CaAg2In (Fm-3m) by HSEsol -> calculated band gap 0.00 eV
Cd₆TeS₄Se (Cm) by PBEsol (remark: doubtful) -> hole mass (harmonic mean over directions) 0.245 m_e
Ti₂In₅ (P4/mbm) by PBEsol+DMFT -> largest lasting moment of a d shell in the paramagnet 0.411 μB, largest instantaneous moment of a d shell 1.704 μB, mass enhancement of the quasiparticles 1.389
RbMgRhCl6 (P312), (11-20) surface, 12.5 Å film by HSE06 -> surface energy 0.32 J/m2
SrZnOTe (P6₃mc), neutral V_Sr, 32-site supercell, all Δμ = 0 relative to the elemental phases by SevenNet-0 (machine-learned potential) -> formation energy 5.13 eV
VSe2H (R3m) by vdW-DF3-opt1 -> mean electron effective mass 0.80 m_e
Li₅CuO₄ (C2/m), neutral Li_Cu, supercell of 40 atoms by HSE06 -> calculated widest gap near the Fermi level 2.151 eV, calculated gap between filled and empty levels 2.015 eV, net spin moment of the cell 2 μB, largest spin moment on one atom 0.456 μB
WRu₂Ga (P4/mmm) by BEEF-vdW -> density of states within about 0.4 eV of the Fermi level 0.617 states/eV per atom
W₄Ta₇Mo₅ (P4̄3m) by PBEsol (remark: doubtful) -> refractive index at 193 nm 1.010
FeCo₃Si₄ (R3), neutral Co_Si (next to 5 Co, 2 Fe and 6 Si), supercell of 32 atoms by r2SCAN -> mean outward shift of the defect site's first shell of neighbours 0.001 Å, largest shift of a host atom 0.106 Å
TaMoTe₄, Bi_Te (site 2 of 4) in a sheet, sublattice concentration 1/24 by PET-OMat-S (machine-learned potential) -> substitution energy 1.13 eV
Fe₂Co (P6̄m2), Pd_Co, sublattice concentration 1/18 by optPBE-vdW -> density of states within about 0.4 eV of the Fermi level 1.444 states/eV per atom, spin polarisation near the Fermi level -38.65 %, net spin moment of the cell 117.6 μB, largest spin moment on one atom 2.533 μB